Calculated properties

| formula | symmetry | system | method | remark | result |
|---|---|---|---|---|---|
| t-HfO2:Y (P42/nmc) with 6.25% Y on the cation sublattice and 1.56% charge-compensating V_O on the O sublattice | - | coherent with the (111) plane of the polar phase at +1% biaxial strain, in its own most stable orientation, one SQS supercell (Hf30Y2O63) | PBEsol | the same calculation in r2SCAN+rVV10 missed its lab check; the tetragonal cell is distorted, and is tetragonal only on average | mean static dielectric constant at fixed strain 51.1; static κ normal to the film at fixed strain, fourfold axis about 55° off the film normal 32.3; lowest principal static κ at fixed strain 20.2; intermediate principal clamped static permittivity ε^S 39.3; ε_max^S (static, largest principal value) 93.6 |
| one F atom replacing one O atom in amorphous In-Ga-Zn oxide (In:Ga:Zn atomic ratio 10:1:1) | - | E_F at CBM, vs. ½F2 and ½O2, original O-site coordination: 1 Ga (1.84 Å) + 2 In (2.04, 2.14 Å) | HISS | a learned potential made the glass; not checked against measurements; one site in one model; includes a lasting rearrangement of the glass | energy required to form the defect in charge state -1 0.43 eV |
| pristine RuAl (110) facet | - | intact adsorbed Pt(MeCp)Me3, surface concentration Γ = 1.00 nm⁻² | r2SCAN on r2SCAN+rVV10 geometries | partly dissociated, with a bond stretched by over 18%; at best metastable, as a reacted form is lower | work function after adsorption 3.90 eV |
| the 180° domain wall on (10-10) in R3c LiNbO3 | - | the X wall, at -2% biaxial strain across the polar axis | r2SCAN+rVV10 | not checked against measurements | calculated electronic band gap (of a single domain, on the supercell's k-mesh) 4.03 eV; calculated electronic band gap (with the walls, on the supercell's k-mesh) 3.24 eV; valence band edge relative to the single-domain value 0.19 eV; conduction band offset relative to a single domain -0.60 eV |
| an isolated pair of neutral Na and Pb atoms | - | lowest electronic state found | scalar-relativistic r2SCAN | - | ΔE from the lowest to the next-lowest electronic configuration found at R = 1.2 Å 0.35 eV; ΔE from the lowest to the next-lowest electronic configuration found at R = 1.3 Å 0.44 eV; ΔE from the lowest to the next-lowest electronic configuration found at R = 1.4 Å 0.50 eV; ΔE from the lowest to the next-lowest electronic configuration found at R = 1.5 Å 0.57 eV; ΔE from the lowest to the next-lowest electronic configuration found at R = 1.6 Å 0.67 eV; ΔE from the lowest to the next-lowest electronic configuration found at R = 1.8 Å 0.93 eV |
| OsAl | #221 | anti-site disordering, LRO parameter 0.00, ordered = 1, random = 0 | PBEsol | the lattice partly rebuilt itself on relaxing; a cell changed shape, which a film might not allow | d_min(Al–Al) 2.50 Å; smallest separation between any aluminum atom and its nearest osmium neighbour 2.34 Å; d_min(Os–Os) 2.44 Å |
| 4H-SiC | P63mc | N on C's site next to interstitial H, 4H polytype, charge +1, spin 1/2, on the quasi-cubic site of C, about Cs symmetry, nucleus: Si with 4 C at 1.88 to 1.91 Å and 1 H at 2.00 Å, 2.0 Å from the atom with the most spin | DD-PBE0 on HSE06 geometries | this charge is never the stable one | site spin magnetisation (Voronoi-cell integration) 0.013 electrons |
| isolated Au⁰–Pb⁰ atom pair | - | lowest state identified, spin-unrestricted SCF | scalar-relativistic r2SCAN | - | 2M_S at R = 1 Å 1; 2M_S at R = 1.1 Å 1; 2M_S at R = 1.2 Å 1; 2M_S at R = 1.3 Å 3; 2M_S at R = 1.4 Å 3; 2M_S at R = 1.5 Å 3 |